We ran MS2 on BaCaTiSnO6 in F-43m (remark: doubtful: the cell and its end members may not have kept one structure) and found that its mixing energy relative to Ba2TiSnO6 and Ca2TiSnO6 in the Fm-3m structure is 11.66 meV per atom.